DFT results

Compound & Symmetry & Method & Calculated band gap [eV] & experimental value \\
\hline
Tl2Sr2O5 & Cmc21 & hybrid DFT (HSE06) & 2.19 & - \\
ordered Ga0.2Al0.8As & P3m1 & hybrid DFT (HSE06) & 2.14 & - \\
lutetium digermanate (Lu2Ge2O7) & Fdd2 & r2SCANh & 5.27 & - \\
boric oxide (B2O3) & Cc & hybrid DFT (HSE06) & 9.84 & B2O3 (phase not stated): band gap = 9.0 eV \\